Simulation summary

| formula | system | method | H − H$_{bcc}$ [meV/atom] |
|---|---|---|---|
| hcp aluminium | at 5 gigapascals | RPA@r2SCAN | -87.62 |